Simulation summary

Task: estimate the PBEsol at r²SCAN's lattice result for the C-Pt pair (C$_{Si}$–Pt$_{Si}$) in Si (silicon) (trigonal C_3v center, charge q = 0).
Answer: average C–Si bond length (3 bonds of the defect C, 64-site supercell, single k-point) 1.967 angstrom